Computed values

Formula & Symmetry & System & Method & Calculated band gap [eV] \\
\hline
BeMg3SeTe3 & P3m1 & - & DSH & 3.27 \\
monoclinic AuCuTlRbI4 & C2 & +1% uniaxial strain along [100], other dimensions held & hybrid DFT (HSE06) & 3.71 \\